Calculated properties

At the r²SCAN+rVV10 level, Ag$_2$InAlTe$_4$ (space group I$\bar{4}$) (absolute temperature 300 K) shows a lattice contribution to the thermal conductivity parallel to a of 1.5 W/m-K, a b-axis lattice thermal conductivity of 1.5 W/m-K and a lattice thermal conductivity κ$_l$ in the c direction of 1.4 W/m-K.

According to r²SCAN, NaEr(PO4)F (space group C2/m) (at 300 K) has a lattice contribution to the thermal conductivity parallel to a of 2.1 W/m-K, a b-axis lattice thermal conductivity of 2.0 W/m-K and a lattice thermal conductivity κ$_l$ in the c direction of 1.9 W/m-K.

At the r²SCAN level, MnInHfS$_3$ (space group Cmcm) (absolute temperature 300 K) (remark: metallic, and in good metals electrons carry most of the heat; the lattice part leaves out scattering by electrons, so may be too high) shows a lattice contribution to the thermal conductivity parallel to a of 1.2 W/m-K, a b-axis lattice thermal conductivity of 0.30 W/m-K and a lattice thermal conductivity κ$_l$ in the c direction of 0.97 W/m-K.

At the r²SCAN level, ScO$_2$ (space group C2/m) (absolute temperature 300 K) shows a κ$_L$ of 24 W/m-K, a k$_L$ (no isotope scattering) of 24 W/m-K, a lattice thermal conductivity at a grain size of 100 nm of 17 W/m-K, a thermal diffusivity due to phonons of 8.4 mm²/s, an isochoric heat capacity per unit volume of 2.89 MJ/(m³ K) and a heat-capacity-weighted anharmonic linewidth-to-frequency ratio in percent of 0.84.

At the r²SCAN level, fingerite (Cu$_{11}$V$_6$O$_{26}$) (absolute temperature 300 K) shows a κ$_L$ of 2.0 W/m-K, a k$_L$ (no isotope scattering) of 2.0 W/m-K, a lattice thermal conductivity at a grain size of 100 nm of 1.6 W/m-K, a thermal diffusivity due to phonons of 0.74 mm²/s, an isochoric heat capacity per unit volume of 2.76 MJ/(m³ K) and a heat-capacity-weighted anharmonic linewidth-to-frequency ratio in percent of 3.5.

According to r²SCAN, La$_3$LuBeS$_7$ (space group P6$_3$) (absolute temperature 300 K) has a lattice contribution to the thermal conductivity parallel to a of 1.5 W/m-K, a b-axis lattice thermal conductivity of 1.5 W/m-K and a lattice thermal conductivity κ$_l$ in the c direction of 2.6 W/m-K.

At the r²SCAN+U level, Mg$_2$SnVO$_6$ (space group P1) (absolute temperature 300 K) shows a κ$_L$ of 9.8 W/m-K, a k$_L$ (no isotope scattering) of 9.9 W/m-K, a lattice thermal conductivity at a grain size of 100 nm of 5.6 W/m-K, a thermal diffusivity due to phonons of 3.3 mm²/s, an isochoric heat capacity per unit volume of 2.93 MJ/(m³ K) and a heat-capacity-weighted anharmonic linewidth-to-frequency ratio in percent of 1.5.

According to r²SCAN+U, AuCrF6 (space group R-3) (at 600 K) has a κ$_L$ of 4.0 W/m-K, a k$_L$ (no isotope scattering) of 4.0 W/m-K, a lattice thermal conductivity at a grain size of 100 nm of 3.1 W/m-K, a thermal diffusivity due to phonons of 1.3 mm²/s, an isochoric heat capacity per unit volume of 3.16 MJ/(m³ K) and a heat-capacity-weighted anharmonic linewidth-to-frequency ratio in percent of 6.9.

According to r²SCAN+U, double perovskite NaHoNiWO$_6$ (absolute temperature 300 K) has a lattice contribution to the thermal conductivity parallel to a of 4.7 W/m-K, a b-axis lattice thermal conductivity of 4.6 W/m-K and a lattice thermal conductivity κ$_l$ in the c direction of 3.7 W/m-K.

At the r²SCAN level, AuGaO$_2$ (space group P6$_3$/mmc) (absolute temperature 600 K) shows a lattice contribution to the thermal conductivity parallel to a of 9.0 W/m-K, a b-axis lattice thermal conductivity of 9.0 W/m-K and a lattice thermal conductivity κ$_l$ in the c direction of 13 W/m-K.

According to r²SCAN, Sr$_8$RhSi$_2$O$_{14}$ (space group C2) (absolute temperature 300 K) has a κ$_L$ of 0.98 W/m-K, a k$_L$ (no isotope scattering) of 0.99 W/m-K, a lattice thermal conductivity at a grain size of 100 nm of 0.93 W/m-K, a thermal diffusivity due to phonons of 0.44 mm²/s, an isochoric heat capacity per unit volume of 2.26 MJ/(m³ K) and a heat-capacity-weighted anharmonic linewidth-to-frequency ratio in percent of 6.1.

At the r²SCAN+rVV10 level, Cu$_2$Ga$_2$Te$_3$S (space group C2) (absolute temperature 300 K) shows a lattice contribution to the thermal conductivity parallel to a of 8.2 W/m-K, a b-axis lattice thermal conductivity of 8.0 W/m-K and a lattice thermal conductivity κ$_l$ in the c direction of 8.0 W/m-K.

According to r²SCAN, BeZnSn$_2$As$_4$ (space group I$\bar{4}$) (absolute temperature 600 K) has a κ$_L$ of 8.2 W/m-K, a k$_L$ (no isotope scattering) of 8.4 W/m-K, a lattice thermal conductivity at a grain size of 100 nm of 4.2 W/m-K, a thermal diffusivity due to phonons of 4.8 mm²/s, an isochoric heat capacity per unit volume of 1.70 MJ/(m³ K) and a heat-capacity-weighted anharmonic linewidth-to-frequency ratio in percent of 1.4.

At the r²SCAN level, Sr$_2$TiO(PO$_4$)$_2$ (space group Cc) (absolute temperature 600 K) shows a κ$_L$ of 1.5 W/m-K, a k$_L$ (no isotope scattering) of 1.5 W/m-K, a lattice thermal conductivity at a grain size of 100 nm of 1.5 W/m-K, a thermal diffusivity due to phonons of 0.51 mm²/s, an isochoric heat capacity per unit volume of 2.99 MJ/(m³ K) and a heat-capacity-weighted anharmonic linewidth-to-frequency ratio in percent of 6.1.

At the r²SCAN level, SrRuOsO$_6$ (space group P312) (absolute temperature 600 K) shows a lattice contribution to the thermal conductivity parallel to a of 3.2 W/m-K, a b-axis lattice thermal conductivity of 3.2 W/m-K and a lattice thermal conductivity κ$_l$ in the c direction of 1.6 W/m-K.

According to r²SCAN+rVV10, αII-VO(PO$_4$) (absolute temperature 300 K) has a κ$_L$ of 10 W/m-K, a k$_L$ (no isotope scattering) of 10 W/m-K, a lattice thermal conductivity at a grain size of 100 nm of 7.9 W/m-K, a thermal diffusivity due to phonons of 4.3 mm²/s, an isochoric heat capacity per unit volume of 2.34 MJ/(m³ K) and a heat-capacity-weighted anharmonic linewidth-to-frequency ratio in percent of 1.4.

At the r²SCAN level, ScAs$_3$O$_9$ (space group Cc) (absolute temperature 600 K) shows a κ$_L$ of 1.3 W/m-K, a k$_L$ (no isotope scattering) of 1.3 W/m-K, a lattice thermal conductivity at a grain size of 100 nm of 1.2 W/m-K, a thermal diffusivity due to phonons of 0.50 mm²/s, an isochoric heat capacity per unit volume of 2.51 MJ/(m³ K) and a heat-capacity-weighted anharmonic linewidth-to-frequency ratio in percent of 6.7.

At the r²SCAN level, GeTa2O6 (space group Cc) (at 600 K) shows a κ$_L$ of 3.0 W/m-K, a k$_L$ (no isotope scattering) of 3.0 W/m-K, a lattice thermal conductivity at a grain size of 100 nm of 2.4 W/m-K, a thermal diffusivity due to phonons of 1.0 mm²/s, an isochoric heat capacity per unit volume of 3.03 MJ/(m³ K) and a heat-capacity-weighted anharmonic linewidth-to-frequency ratio in percent of 5.2.

At the r²SCAN+U level, In$_2$CrVO$_6$ (space group R3) (absolute temperature 600 K) shows a κ$_L$ of 4.9 W/m-K, a k$_L$ (no isotope scattering) of 4.9 W/m-K, a lattice thermal conductivity at a grain size of 100 nm of 3.6 W/m-K, a thermal diffusivity due to phonons of 1.4 mm²/s, an isochoric heat capacity per unit volume of 3.45 MJ/(m³ K) and a heat-capacity-weighted anharmonic linewidth-to-frequency ratio in percent of 3.8.

According to r²SCAN, orthorhombic Ca$_2$Sn (absolute temperature 300 K) has a lattice contribution to the thermal conductivity parallel to a of 1.3 W/m-K, a b-axis lattice thermal conductivity of 1.6 W/m-K and a lattice thermal conductivity κ$_l$ in the c direction of 1.4 W/m-K.

At the r²SCAN level, Pb2As2O5 (space group P21/c) (at 300 K) shows a lattice contribution to the thermal conductivity parallel to a of 0.99 W/m-K, a b-axis lattice thermal conductivity of 1.1 W/m-K and a lattice thermal conductivity κ$_l$ in the c direction of 0.94 W/m-K.

At the r²SCAN level, LaCu$_2$O$_4$ (space group C2/c) (absolute temperature 600 K) shows a lattice contribution to the thermal conductivity parallel to a of 5.6 W/m-K, a b-axis lattice thermal conductivity of 6.4 W/m-K and a lattice thermal conductivity κ$_l$ in the c direction of 5.6 W/m-K.

At the r²SCAN level, 51R-SiC (space group R3m) (at 300 K) shows a κ$_L$ of 400 W/m-K, a k$_L$ (no isotope scattering) of 440 W/m-K, a lattice thermal conductivity at a grain size of 100 nm of 86 W/m-K, a thermal diffusivity due to phonons of 190 mm²/s, an isochoric heat capacity per unit volume of 2.14 MJ/(m³ K) and a heat-capacity-weighted anharmonic linewidth-to-frequency ratio in percent of 0.13. Experimentally, SiC (4H, P63mc) has a thermal conductivity of 490 W/(m K) (very high purity, lightly n-type).

According to r²SCAN, Zn$_3$BeS$_4$ (space group P$\bar{4}$3m) (absolute temperature 600 K) has a κ$_L$ of 7.8 W/m-K, a k$_L$ (no isotope scattering) of 8.1 W/m-K, a lattice thermal conductivity at a grain size of 100 nm of 4.3 W/m-K, a thermal diffusivity due to phonons of 3.6 mm²/s, an isochoric heat capacity per unit volume of 2.19 MJ/(m³ K) and a heat-capacity-weighted anharmonic linewidth-to-frequency ratio in percent of 2.1.

According to r²SCAN+U, ferrotapiolite (FeTa$_2$O$_6$) (absolute temperature 600 K) has a κ$_L$ of 3.4 W/m-K, a k$_L$ (no isotope scattering) of 3.4 W/m-K, a lattice thermal conductivity at a grain size of 100 nm of 2.9 W/m-K, a thermal diffusivity due to phonons of 1.0 mm²/s, an isochoric heat capacity per unit volume of 3.29 MJ/(m³ K) and a heat-capacity-weighted anharmonic linewidth-to-frequency ratio in percent of 7.2.

According to r²SCAN+U, Mn$_2$FeWO$_6$ (space group P1) (absolute temperature 300 K) has a lattice contribution to the thermal conductivity parallel to a of 3.4 W/m-K, a b-axis lattice thermal conductivity of 3.2 W/m-K and a lattice thermal conductivity κ$_l$ in the c direction of 3.2 W/m-K.

According to r²SCAN, Zn2SiSe4 (space group I-42m) (at 300 K) has a lattice contribution to the thermal conductivity parallel to a of 6.4 W/m-K, a b-axis lattice thermal conductivity of 6.4 W/m-K and a lattice thermal conductivity κ$_l$ in the c direction of 9.8 W/m-K.

At the r²SCAN level, AuInS (space group P21/c) (at 300 K) shows a lattice contribution to the thermal conductivity parallel to a of 10 W/m-K, a b-axis lattice thermal conductivity of 9.0 W/m-K and a lattice thermal conductivity κ$_l$ in the c direction of 4.4 W/m-K.

At the r²SCAN level, Sc$_2$OSe$_2$ (space group C2/m) (absolute temperature 600 K) shows a κ$_L$ of 3.5 W/m-K, a k$_L$ (no isotope scattering) of 3.6 W/m-K, a lattice thermal conductivity at a grain size of 100 nm of 2.6 W/m-K, a thermal diffusivity due to phonons of 1.8 mm²/s, an isochoric heat capacity per unit volume of 1.97 MJ/(m³ K) and a heat-capacity-weighted anharmonic linewidth-to-frequency ratio in percent of 3.6.

According to r²SCAN, InAlF6 (space group R-3) (at 600 K) has a κ$_L$ of 3.1 W/m-K, a k$_L$ (no isotope scattering) of 3.1 W/m-K, a lattice thermal conductivity at a grain size of 100 nm of 2.5 W/m-K, a thermal diffusivity due to phonons of 1.0 mm²/s, an isochoric heat capacity per unit volume of 3.11 MJ/(m³ K) and a heat-capacity-weighted anharmonic linewidth-to-frequency ratio in percent of 5.6.

At the r²SCAN level, SrZnO$_2$ (space group Pnma) (absolute temperature 600 K) shows a κ$_L$ of 2.7 W/m-K, a k$_L$ (no isotope scattering) of 2.7 W/m-K, a lattice thermal conductivity at a grain size of 100 nm of 2.3 W/m-K, a thermal diffusivity due to phonons of 0.93 mm²/s, an isochoric heat capacity per unit volume of 2.88 MJ/(m³ K) and a heat-capacity-weighted anharmonic linewidth-to-frequency ratio in percent of 6.3.

At the r²SCAN level, parakeldyshite (Na$_2$ZrSi$_2$O$_7$) (space group P$\bar{1}$) (absolute temperature 300 K) shows a κ$_L$ of 1.9 W/m-K, a k$_L$ (no isotope scattering) of 2.0 W/m-K, a lattice thermal conductivity at a grain size of 100 nm of 1.8 W/m-K, a thermal diffusivity due to phonons of 0.83 mm²/s, an isochoric heat capacity per unit volume of 2.36 MJ/(m³ K) and a heat-capacity-weighted anharmonic linewidth-to-frequency ratio in percent of 4.1.